DFT results

Within r2SCAN, an interstitial phosphorus atom in beta-moly disilicide is found to have a closest phosphorus–silicon distance, charge state +3 of 2.15 Å and a closest phosphorus–silicon distance, charge state +1 of 2.03 Å.